Formula  System  Theory  Remark  Smallest of the three pseudocubic lattice parameters [Å]  Intermediate axis length of the pseudocubic unit cell [Å]  Longest cell edge in the pseudocubic setting [Å]
Hf0.5Zr0.5O2:La,Mo (12.5 and 6.25 cat%, respectively) in the monoclinic P21/c phase  fully relaxed, single Hf13Zr13La4Mo2O64 SQS  r2SCAN  not checked against measurements; the monoclinic phase is strongly distorted  5.167  5.222  5.496
antipolar orthorhombic Pbca ZrO2 with 1.56% uncompensated O vacancies on the O sites  in-plane lattice fixed to that of the (001)-oriented polar phase under 0% biaxial strain, own lowest-energy orientation, Zr32O63 supercell  r2SCAN  not checked against measurements  5.046  5.073  5.284
antipolar orthorhombic (Pbca) Hf0.5Zr0.5O2 with Ce on 12.5% of the cation sites  clamped to the polar phase's (111) plane at +2% biaxial strain, in its own lowest orientation, one quasi-random Hf14Zr14Ce4O64 cell  PBEsol  not checked against measurements  5.122  5.151  5.309
antipolar orthorhombic Pbca HfO2 with 3.12% uncompensated O vacancies on the O sites  in-plane lattice fixed to that of the (001)-oriented polar phase under +2% biaxial strain, own lowest-energy orientation, Hf32O62 supercell  r2SCAN  not checked against measurements  4.926  5.128  5.350
ZrO2 + 12.5 at.% Gd (cation basis), orthorhombic Pbca, antipolar, with 3.12% of O sites empty to balance the dopant charge  epitaxially strained to the (001) plane of the polar phase at -2% biaxial strain, in its own lowest-energy orientation, single Zr28Gd4O62 SQS  r2SCAN+rVV10  not checked against measurements  5.008  5.187  5.311
tetragonal (P42/nmc) Hf0.5Zr0.5O2 with Ge on 3.12% of the cation sites and Ce on 3.12% of the cation sites  stress-free, one quasi-random Hf15Zr15GeCeO64 cell  r2SCAN  not checked against measurements  5.082  5.085  5.229
antipolar orthorhombic (Pbca) ZrO2 with Ga on 6.25% of the cation sites and compensating vacancies on 1.56% of the O sites  clamped to the polar phase's (001) plane at +3% biaxial strain, in its own lowest orientation, one quasi-random Zr30Ga2O63 cell  LDA  not checked against measurements  4.850  5.157  5.353
HfO2:Ba,W (6.25 and 6.25 cat%, respectively) in the monoclinic P21/c phase  fully relaxed, single Hf28Ba2W2O64 SQS  LDA  not checked against measurements  5.098  5.184  5.245
tetragonal (P42/nmc) HfO2 with La on 6.25% of the cation sites and P on 6.25% of the cation sites  stress-free, one quasi-random Hf28La2P2O64 cell  r2SCAN+rVV10  not checked against measurements; the tetragonal cell is distorted, and is tetragonal only on average  5.087  5.108  5.196
t-phase Hf0.5Zr0.5O2 (space group P42/nmc) with 3.12 cation% La and 3.12 cation% P  fully relaxed, single Hf15Zr15LaPO64 SQS  r2SCAN  not checked against measurements; the tetragonal cell has distorted in this method  5.097  5.099  5.234
N-doped Pca2₁ Hf0.5Zr0.5O2 with N substituting on 3.12% of the anion sublattice and compensating O vacancies on 1.56% of O sites  epitaxially strained to the (001) plane of the polar phase at -2% biaxial strain, in its own lowest-energy orientation, single Hf16Zr16O61N2 SQS  r2SCAN+rVV10  not checked against measurements  4.941  5.143  5.272
antipolar orthorhombic (Pbca) ZrO2 with Ti on 12.5% of the cation sites  clamped to the polar phase's (001) plane at 0% biaxial strain, in its own lowest orientation, one quasi-random Zr28Ti4O64 cell  PBEsol  not checked against measurements  4.978  5.007  5.241